Simulation summary

Within LDA, anatase HfO2 is found to have a direction-averaged optical dielectric constant of 4.091. Experiment gives HfO2 (phase not stated) an electronic permittivity of 4 (refractive index squared). Al2PAs (space group R3m, No. 160) was studied in r²SCAN, where its direction-averaged optical dielectric constant equals 7.745 and its direction-averaged n(0) equals 2.783. Within PBEsol, TiGeO4 (space group I-4m2) (1 + 1 superlattice) is found to have a direction-averaged optical dielectric constant of 5.332, a direction-averaged n(0) of 2.309 and a birefringence Δn (ne − no) of 0.015. Within r²SCAN, AgNaCl2 (space group Pmmm, No. 47) (periodic 3/3 multilayer) is found to have a direction-averaged optical dielectric constant of 3.359 and a direction-averaged n(0) of 1.833.